First-principles data

With transition-state theory on r²SCAN+rVV10, we obtain for the reaction MoOF4 → MoOF3* + F* at a full inhibitor layer of acetic acid (bound by AcOH + OH* → C2H3O2* + H2O; 3.4 per nm²), less one molecule per cell, on amorphous SiO2 with 4.1 OH per nm² (1.45 nm² cell, gas at 10 Pa) (remark: not checked against measurements; one patch of a glass that a learned potential made; the product can fall back, so it assumes a further step that takes 1 s; the slab has a lower form; with estimated vibrations) a log10 of the net rate per site in s⁻¹ at 250 °C, ignoring competing reactions of -15.1, a log10 of the net rate per site in s⁻¹ at 400 °C, ignoring competing reactions of -14.8 and a log10 of the net rate per site in s⁻¹ at 550 °C, ignoring competing reactions of -14.7.

Calculations on an O atom (bonded to 4 Zn; 2.96 Å from the defect) at an O vacancy holding one H (charge +1; as H on metal; the missing O was bonded to 4 Zn; nearest metals Zn at 2.0 Å, Zn at 2.1 Å, Zn at 2.2 Å, Zn at 2.6 Å and Zn at 3.6 Å) in a-In-Zn-O (cation ratio In:Zn = 1:5) with LAK on r²SCAN geometries (remark: such values missed their lab check; a learned potential made the glass; includes a lasting rearrangement of the glass; the sign means little, as η is near 1) yield an oxygen-17 quadrupolar coupling C_Q of 1.98 MHz.

With RPBE//rev-vdW-DF2, we obtain for atomic H adsorbed on Ir(111) precovered with 1.9 (MeCp) per nm² (1.61 nm² cell) (remark: the same calculation in rev-vdW-DF2 missed its lab check on clean surfaces) a reaction energy of formation from gaseous H<sub>2</sub> of -0.29 eV.

Calculations on the gas-phase reaction SnF2(OH)2 → SnF(OH)2 + F with PBE0-D3(BJ) yield a d(Sn-F) to the leaving ligand in the reactant of 1.901 Å, a sum of Wiberg-Mayer bond orders to the leaving ligand of 0.61, an inverse compliance constant of the breaking bond of 396 N/m, a q<sub>Bader</sub>(leaving ligand) in the reactant of -0.72 e and a ΔE<sub>elec</sub> for dissociation into unrelaxed fragments of 464 kJ mol⁻¹.

With r2SCAN, we obtain for layered hexagonal AlN, held flat (epitaxially strained to the (0001) plane of the wurtzite phase at +2% biaxial strain) (remark: not checked against measurements) a relative energy with respect to the wurtzite film of 290.3 meV per formula unit.

Calculations on the reaction CO2* → CO* + O* on Al-terminated RuAl(100) precovered with 16.7 O per nm² (1.07 nm² of surface per periodic cell) with optB88-vdW//rev-vdW-DF2 (remark: the same calculation in rev-vdW-DF2 missed its lab check on clean surfaces' barriers; the layer has a lower arrangement that the search missed; the surface itself rearranges; the layer rearranges into a lower form than its reference; a reactant or product has no intact minimum) yield a transition-state energy referenced to the vapor-phase reactant of -1.62 eV and an E<sub>TS</sub>(covered) − E<sub>TS</sub>(clean), both relative to the gas phase of -0.78 eV.

Calculations on the reaction Zr(C2H5)* + 3 F* → ZrF3(C2H5)(g) at the added Zr atom (originally bonded to 6 F) on β-phase ZrF<sub>4</sub>(100) with a single added ZrF<sub>4</sub> unit (simulation cell with a 1.54 nm² cross-section parallel to the surface) with r²SCAN+rVV10 (remark: not checked against measurements) yield an energy required for desorption of the etch product of 2.39 eV.

With harmonic transition-state theory on optB88-vdW//rev-vdW-DF2, we obtain for the reaction CH3O* → HCHO* + H* on Ru(0001) (remark: the same calculation in rev-vdW-DF2 missed its lab check on barriers) a log₁₀ of the forward rate constant k<sub>f</sub> (s⁻¹) at 200 °C of 5.8, a log₁₀ of the forward rate constant k<sub>f</sub> (s⁻¹) at 300 °C of 7.0, a log₁₀ of the forward rate constant k<sub>f</sub> (s⁻¹) at 400 °C of 7.9 and a log10 of the reverse rate coefficient in s⁻¹ per surface site at 300 °C, for unit coverages of the reacting species of 7.0.

Calculations on an O atom (bonded to 3 In and 1 Zn; to 3 In and 2 Zn without the defect; 3.16 Å from the defect) at an O vacancy (charge 0; the missing O was bonded to 1 In and 2 Zn; nearest metals In at 1.2 Å, Zn at 2.3 Å, Zn at 2.4 Å, In at 3.0 Å and Zn at 3.1 Å) in amorphous 2:1:3 indium-gallium-zinc oxide with r2SCAN (remark: such values missed their lab check; a learned potential made the glass; includes a lasting rearrangement of the glass) yield an oxygen-17 quadrupolar coupling C_Q of 2.24 MHz and a quadrupolar asymmetry of 0.81.

Calculations on an O atom (bonded to 4 In; 3.84 Å from the defect) at interstitial H (charge +1; as a hydroxyl; nearest metals In at 2.5 Å, In at 2.6 Å, In at 2.6 Å, In at 2.9 Å and In at 3.1 Å) in amorphous 10:1:1 indium-gallium-zinc oxide with LAK on r²SCAN geometries (remark: such values missed their lab check; a learned potential made the glass; the sign means little, as η is near 1) yield an oxygen-17 quadrupolar coupling C_Q of 2.16 MHz.

With r2SCAN, we obtain for polar orthorhombic (Pca21) Hf0.5Zr0.5O2 with B on 6.25% of the cation sites and compensating vacancies on 1.56% of the O sites (stress-free, one quasi-random Hf15Zr15B2O63 cell, single domain, axis 1 the long one and 3 along the polarization as counted from fluorite) (remark: not checked against measurements; uncertain, as one strain is very soft) a d33 piezoelectric coefficient of -1.7 pm/V, a d31 piezoelectric coefficient of -2.9 pm/V, a d32 piezoelectric coefficient of -1.9 pm/V, a d15 piezoelectric coefficient of -2.4 pm/V and a d24 piezoelectric coefficient of 7.5 pm/V.

Calculations on InMe3 adsorbed on hydroxylated bixbyite Y2O3(111), with 3.1 bridging OH per nm² (molecular adsorption, coverage 0.52 nm⁻²) with RPBE-D3//r²SCAN+rVV10 (remark: not checked against measurements) yield a ΔE<sub>ads</sub> (negative means binding) of -1.54 eV.

Calculations on H_i at the 71° mixed 1/2⟨111⟩ dislocation in Mo (molybdenum) (Im-3m) (dislocation with b = 1/2⟨111⟩ lying along ⟨111⟩ in the (110) slip plane, defect–image distance 8.1 Å along the line) with RPBE on PBEsol geometries (remark: the same calculation in r2SCAN missed its lab check in other metals) yield a defect–dislocation interaction energy, with attraction counted as positive of 0.66 eV.

Calculations on an O atom (bonded to 3 In and 1 Zn; 3.10 Å from the defect) at an O vacancy holding one H (charge +1; as H on metal; the missing O was bonded to 1 In, 1 Ga and 1 Zn; nearest metals Ga at 1.5 Å, Zn at 2.4 Å, In at 3.3 Å, Zn at 3.4 Å and Zn at 3.4 Å) in amorphous InGaZnO4 of low density (5.24 g/cm³) with HSE06 on r²SCAN geometries (remark: such values missed their lab check; a learned potential made the glass) yield an oxygen-17 quadrupolar coupling C_Q of 5.40 MHz.

Calculations on an isolated pair of neutral Li and Sc atoms (lowest electronic state found, head-on collision, by centre-of-mass energy) with scalar-relativistic Hartree-Fock (remark: not checked against measurements) yield a minimum internuclear distance at a collision energy of 1 eV of 2.191 Å, a minimum internuclear distance at a collision energy of 3 eV of 1.669 Å, a minimum internuclear distance at a collision energy of 10 eV of 1.222 Å, a minimum internuclear distance at a collision energy of 30 eV of 0.939 Å, a minimum internuclear distance at a collision energy of 100 eV of 0.641 Å and a minimum internuclear distance at a collision energy of 300 eV of 0.421 Å.

With r²SCAN+rVV10, we obtain for the reaction Si-H* + SiH4 → Si-SiH3* + H2 on H/Si<sub>0.5</sub>Ge<sub>0.5</sub>(100)-(2×1) (two H per dimer, one on each atom) (cell footprint 1.22 nm²) (remark: this method missed its lab check on barriers; one random arrangement of the alloy; other bonds change too) an energy barrier with respect to the adsorbed state of 2.30 eV and a transition-state energy referenced to the reactants at infinite separation of 2.10 eV.

With LDA, we obtain for cation-codoped polar orthorhombic HfO<sub>2</sub> containing Gd (12.5% of cation sites) and Nb (12.5% of cation sites) (stress-free, Hf<sub>24</sub>Gd<sub>4</sub>Nb<sub>4</sub>O<sub>64</sub> SQS supercell, one configuration) (remark: not checked against measurements) a mean electronic dielectric constant of 5.37.

With LDA, we obtain for wurtzite-structure AlN with 33.3% of its cation sites occupied by Dy (stress-free, Al<sub>32</sub>Dy<sub>16</sub>N<sub>48</sub> SQS supercell, one configuration) a piezoelectrically stiffened longitudinal sound velocity along the c axis of 6.72 km/s.

Calculations on a Zn atom (bonded to 4 O; 2.70 Å from the defect) at interstitial H (charge -1; as a hydroxyl; nearest metals Ga at 2.7 Å, Zn at 2.7 Å, In at 2.9 Å, In at 2.9 Å and In at 3.1 Å) in amorphous 2:2:1 indium-gallium-zinc oxide with HSE06 on r²SCAN geometries (remark: such values missed their lab check; a learned potential made the glass; metals trap two of the electrons, and in HSE06 such forms are almost never as stable as charge +1) yield a C_Q (e²qQ/h) of ⁶⁷Zn of 16.1 MHz.

Calculations on Ru at a substitutional site in diamond cubic silicon (Fd-3m) with r2SCAN (remark: may be far off, from a poor partition) yield a Bader charge on Ru for defect charge state q = 0 of -1.26 e.

Calculations on tetrakis(dimethylamido)hafnium adsorbed on a full inhibitor layer of bis(dimethylamino)dimethylsilane (bound by SiMe2(NMe2)2 → SiC4H12N* + C2H6N*; 1.1 per nm²), less one molecule per cell, on bare TiN(100) (1.78 nm² cell) with rev-vdW-DF2//r²SCAN+rVV10 (remark: not checked against measurements) yield an adsorption energy for molecular (undissociated) adsorption, negative if favourable of -2.55 eV.

With LAK, we obtain for Ca (Im-3m) (r2SCAN structure) (remark: the lattice has imaginary phonons at 295 K in one or more functionals) a product of bulk resistivity and electron mean free path, ρ₀λ, for constant mean free path of 10.7 ×10⁻¹⁶ Ω m².

With RPBE//rev-vdW-DF2, we obtain for the (1 3 1) surface plane of ZrSi<sub>2</sub> (zirconium disilicide) (Cmcm) (outer planes as cut: Zr/Si/Si/Zr at depths of 0.0/0.1/1.9/2.0 Å, axes: 3.7 × 14.8 × 3.7 Å) (remark: not checked against measurements) an E<sub>vac</sub> − E<sub>F</sub> of 3.23 eV. Experiment gives ZrSi2 (Cmcm) a work function of 3.8 eV (298 K).

With PBE0-D3(BJ)/SMD//B3LYP-D4 with no outer waters, we obtain for the aqueous equilibrium [TaO(OH)3(H2O)2] + C4H6O5 ⇌ [Ta(C4H4O5)(OH)3(H2O)] + 2 H2O (ligand, in any protonation state: L-malate) (remark: not checked against measurements, and ωB97M-V/SMD's mean absolute error on binding constants is 8.1 log units) a log K at 25 °C of 11.4.